formula, space group, case, functional, minimum optical phonon frequency ω_min at the Γ point (imaginary modes negative) [cm^-1]
SiTe, Cmc21, -1% biaxial strain in the (010) plane, rev-vdW-DF2, 58.79